First-principles data

Q: What does r²SCAN+rVV10 give for the band of the rock of CH3 bonded to N (mixed with the skeletal bend at N bonded to two C and two Ru; Hf-N stretch of N bonded to two C and Hf; the 4th highest in wavenumber of 4 such; 2 modes per cell) at the reacting site after the step Hf(NMe2)4 → Hf(NMe2)3* + NMe2* on clean Ru(0001) surface (1.0 nm² cell) (remark: not checked against measurements; the product may have lower forms)?
A: The IR intensity per cell with the field normal to the surface is 5.0 km/mol.

Task: estimate the transition-state theory on optB88-vdW//r²SCAN+rVV10 result for tetrakis(dimethylamido)hafnium adsorbed on a full inhibitor layer of tris(dimethylamino)(methyl)silane (bound by SiMe(NMe2)3 + H* → SiC5H15N2* + C2H7N; 1.4 per nm²) on a-SiO2 slab with 4.1 surface OH per nm² (1.45 nm² cell, gas at 10 Pa) (remark: not checked against measurements; one patch of a glass that a learned potential made; the slab has a lower form; with estimated vibrations).
Answer: log10(equilibrium coverage) of the molecularly adsorbed species at 250 °C, as a fraction of sites and with reactions neglected -4.2

Q: What does HSE06//r²SCAN+rVV10 give for initially bare m-HfO2(-111) after substitution of 0.8 O/nm² by 2 F per O removed (1.31 nm² cell)?
A: The ΔV_vac relative to the unmodified surface, referenced to the bulk-like potential in the slab interior is 0.05 eV.

Q: What does harmonic transition-state theory on r²SCAN+rVV10//rev-vdW-DF2 give for the Ti(CH3)Cl3* + AlCl2* ⟶ Ti(CH3)Cl2* + AlCl3* step at the Al-terminated γ-TiAl (110) slab (remark: the same calculation in rev-vdW-DF2 missed its lab check on barriers; the slab's lower magnetic state isn't used)?
A: The log10 of the forward rate constant in site⁻¹ s⁻¹ at 200 °C and unit coverages is 8.2, the log10 of the forward rate constant in site⁻¹ s⁻¹ at 300 °C and unit coverages is 9.0 and the log10 of the forward rate constant in site⁻¹ s⁻¹ at 400 °C and unit coverages is 9.5.

Q: What does B3LYP-D4/C-PCM give for the first transition state in the aqueous cleavage of the Si-O bond of Si(OH)3-OH by HF with H3PO4 (3 further explicit waters, etchant at 1 mol/L, its parts already together, associative path; at this point: Si-F forms and H transfer)?
A: The Si–O(leaving group) distance is 1.642 Å, the magnitude of the imaginary wavenumber is 189 cm⁻¹, the Si···F distance for the bond being formed is 2.218 Å and the angle θ between the incipient bond and the bond to the leaving group (LG) is 82 degrees.

Task: estimate the r2SCAN meta-GGA result for an O atom (bonded to 1 In and 2 Ga; 3.80 Å from the defect) at interstitial H (charge -1; as a hydroxyl; nearest metals Ga at 2.5 Å, Ga at 2.7 Å, In at 2.7 Å, Ga at 3.3 Å and Zn at 3.3 Å) in amorphous InGaZnO4 with a low mass density of 5.24 g cm⁻³ (remark: not checked against measurements; a learned potential made the glass; metals trap two of the electrons, and in HSE06 such forms are almost never as stable as charge +1; includes a lasting rearrangement of the glass; without the cell's charged background, about 0.2 eV higher per unit of positive charge; with the core hole its sign may differ).
Answer: O 1s BE shift (initial state only) vs. mean O BE of the defect-free film -0.14 eV and initial-state contribution to the O 1s binding energy shift, referenced to the same atom with no defect present -0.31 eV

Task: estimate the PBE0-D3(BJ) result for the gas-phase reaction SbH2(iPr) → SbH + C3H8 (remark: not checked against measurements).
Answer: reaction enthalpy at 298 K 66.0 kJ mol⁻¹ and reaction entropy ΔSr (298 K, 1 bar) 131 J/(mol K)

Q: What does HSE06 hybrid DFT give for Li-V co-doped wurtzite AlN with 4.17% Li and 4.17% V on the cation sites (stress-free, one quasi-random Al44Li2V2N48 cell) (remark: this method missed its lab check)?
A: The calculated band-gap energy (counting any defect levels) is 2.4 eV.